DFT results

LAK on r2SCAN geometries predicts that an In atom (neighbours O at 2.06, 2.09, 2.12 and 2.22 Å; H at 1.82 Å; nearest metal In at 3.20 Å; 1.82 Å from the defect) at an O vacancy holding two H (charge 0; as one H on metal and a hydroxyl; the missing O was bonded to 3 In; nearest metals In at 2.0 Å, In at 2.1 Å, In at 2.3 Å, Zn at 3.0 Å and Zn at 3.2 Å) in amorphous InGaZnO4 (remark: such values missed their lab check, which had only other elements; a learned potential made the glass; it may ionize in a larger cell; includes a lasting rearrangement of the glass) has a ¹¹⁵In quadrupolar coupling constant C_Q of -101 MHz and an electric-field-gradient (EFG) asymmetry η of 0.68.

r²SCAN gives an In atom (bonded to 6 O; 3.89 Å from the defect) at an O vacancy (charge +2; the missing O was bonded to 4 In; nearest metals In at 2.5 Å, In at 2.6 Å, In at 2.6 Å, In at 2.8 Å and In at 3.3 Å) in amorphous In2O3 (remark: such values missed their lab check, which had only other elements; a learned potential made the glass; the sign means little, as η is near 1) a ¹¹⁵In quadrupolar coupling constant C_Q of 58 MHz and an electric-field-gradient (EFG) asymmetry η of 0.94.

r²SCAN predicts that boron substituted for silicon at the coincidence interface between silicon-terminated CoSi2(111) and nitrogen-terminated WC-structured TaN(0001) (solute replacing Si, d = 2.3 Å from the interface plane, solute density 1/0.86 nm⁻², coincidence cell 7:12, twist 10.9°, ε(TaN) = -2.2%, -2.2%) (remark: not checked against measurements; an idealized interface, with no sites tried inside the TaN; a lower structure may exist; the clean interface may be only metastable) has an energy of the segregated solute minus that of the solute on a substitutional site in bulk CoSi2 of -0.99 eV.

PBEsol ΔSCF on r2SCAN+rVV10 geometries predicts that a C atom (in C2H5S; bonded to 3 H and C) of the adsorbed product of the step OH* + EtSH → SEt* + H2O on bixbyite (Ia-3) Y2O3 with a hydroxylated (111) face carrying bridging OH at an areal density of 3.1 nm⁻² (surface coverage 0.52 nm⁻²) (remark: not checked against measurements; the product may have lower forms) has a C 1s core-level shift vs. C bonded to 3 H and C in gaseous EtSH of -1.55 eV.